Simulation summary

SrCaZn2In2 (P-3m1) | r²SCAN | B_0: 43 GPa
Ni2ZnGa (P4/mmm) | r²SCAN | B_0: 173 GPa
orthorhombic BaCaGe (Pnma) | r²SCAN | B_0: 32 GPa
monoclinic PtTiS4 (C2/m) | r²SCAN+rVV10 | B_0: 39 GPa
Hf6CoAl2 (P-62m) | r²SCAN | B_0: 124 GPa
Cs4Ge(P2S6)2 (C2/c) | r²SCAN+rVV10 | B_0: 13 GPa
ScRh4ZnAl2 (P4/mmm) | r²SCAN | B_0: 192 GPa
monoclinic Sc3MgCo (P21/m) | r²SCAN | B_0: 54 GPa
orthorhombic PuWC2 (Pnma) | r²SCAN | B_0: 215 GPa
cubic AgMnCr4Se8 (F-43m) | r²SCAN | B_0: 73 GPa
Ca3Pt7Zn2 (R-3m) | r²SCAN | B_0: 145 GPa
tetragonal ScNbGe (P4/nmm) | r²SCAN | B_0: 120 GPa
rhombohedral Ca2IrB (R3m) | r²SCAN+rVV10 | B_0: 58 GPa
tetragonal Sr2ScO3Cl (P4/nmm) | r²SCAN | B_0: 80 GPa
tetragonal LaNiRhIn2 (P4/nmm) | r²SCAN | B_0: 97 GPa
Sr2CoAuN (P4/mmm) | r²SCAN | B_0: 70 GPa